Computed values

- Ge-Ge bond-breaking attack of HF2⁻(aq) on the GeF3-GeH3 cluster model of germanium, 3 additional explicit water molecules, 1 M etchant, associative pathway, not the lowest path found: LC-ωPBE-D3(BJ)/SMD//B3LYP-D4 (remark: this method missed its lab check; rough, as a constrained structure stands in for a saddle; ωB97M-V's barriers for Ge and SiGe are far above those from measured etch rates) Gibbs free energy of activation ΔG‡ at 25 °C for the greatest climb from the reactants or any previously reached minimum 148.2 kJ mol⁻¹
- an antiparallel bilayer of ZrSe2 sliding from AbC AcB to AbC BaC stacking, at -2% biaxial strain, sites lettered from the bottom, anions in capitals: optB86b-vdW (remark: not checked against measurements; rough, as the gap is nearly or fully closed; sensitive to the choice of valence shells) E_DW (shear wall, FK model) 0.625 eV/nm, tensile domain wall energy γ_DW from the Frenkel-Kontorova model 1.005 eV/nm, FK-model width of a tensile domain boundary 7.12 nm